Simulation summary

| formula | system | theory | remark | segregation energy from its most stable form, off the lattice sites beside an empty Cu site, in bulk CuAl2 (negative if bound) (most stable site) [eV] |
|---|---|---|---|---|
| S at a Cu site of the metastable coincidence interface joining the Al-terminated (001) face of θ-CuAl2 to the N-terminated (0001) face of WC-type TaN | one solute atom per 1.08 nm², matched at 3:15 surface cells, rotated by 15°, TaN strained by 0.1% and -3.7% | GGA-PBEsol | not checked against measurements; an idealized interface, with no sites tried inside the TaN; the clean interface may be only metastable; a lower structure may exist; the solute relaxes over 1 Å off that site | -1.86 |